Calculations on Mg3ZnO4 (P-43m) with r²SCAN yield a mixing enthalpy with respect to F4̄3m ZnO and F4̄3m MgO of -9.026 meV/atom.